- C6H18Cl4MnN2 [P21/c]: r2SCAN + spin-orbit coupling anisotropy energy E_ani 0.0098 meV per magnetic atom
- CdCu2SiTeSe3 [Cm]: DFT-r2SCAN RMS atomic displacement (Si, a axis, 298 K) 0.094 Å, r.m.s. amplitude of vibration of silicon parallel to the b axis at 298 K 0.095 Å, r.m.s. amplitude of thermal vibration of Si along the c-axis at T = 298 K 0.093 Å, RMS atomic displacement (Te, a axis, 298 K) 0.100 Å, r.m.s. amplitude of vibration of tellurium parallel to the b axis at 298 K 0.107 Å, r.m.s. amplitude of thermal vibration of Te along the c-axis at T = 298 K 0.111 Å
- Ga3Co4Mn [R-3m]: r2SCAN + spin-orbit coupling orbital moment of Mn for c-axis magnetisation 0.013 μ_B, local orbital moment on Mn for spin quantisation along the a axis 0.017 μ_B
- Bi2SeS2 [R-3m], holes: r2SCAN + spin-orbit coupling (remark: The undoped crystal's own electrons and holes change the coefficient by 10 μV/K or more up to 10¹⁹ per cm³ at 600 K and up to 10²⁰ at 900 K, and the second set's often at heavier doping and lower temperature too. Those values, of which some even have their sign reversed, hang on the gap, and on giving electrons and holes the same relaxation time. r2SCAN usually makes a gap too narrow. HSE06 gives these bands a gap of 0.62 eV) thermopower at 600 K for a doping level of 1e+18 cm⁻³ 63 uV/K
- ordered Mg0.125Cd0.875O [P3m1], Cl replacing O (ClO), Wyckoff position 1b at (1/3, 2/3, 0.89), growth conditions that minimize the defect formation energy: r2SCAN with HSE06 band edges (remark: further charges may be stable; Its formation energy is below zero at every Fermi level, so either the crystal takes up this defect in bulk, or a competing phase that would limit it isn't listed) midgap formation energy -1.10 eV
- InPt8Fe2 [C2/m]: r2SCAN + spin-orbit coupling orbital magnetic moment of iron with spins along the b axis 0.060 μ_B, orbital magnetic moment of indium with spins along the b axis -0.004 μ_B, iron orbital moment m_orb for the [0.38 0 1] spin direction 0.069 μ_B, indium orbital moment m_orb for the [0.38 0 1] spin direction 0.000 μ_B
- cristobalite-like BPO4, Ge replacing B (GeB), growth conditions most conducive to defect formation: r2SCAN with HSE06 band edges (remark: further charges may be stable) midgap formation energy 1.68 eV
- IrCaNa2Cl8 [P2/m], 193Ir Mössbauer effect: r2SCAN+rVV10 Ir quadrupole splitting -4.93 mm/s, EFG tensor eigenvalue V_zz for Ir -31.6 ×10²¹ V/m², Ir quadrupolar asymmetry parameter η_Q 0.26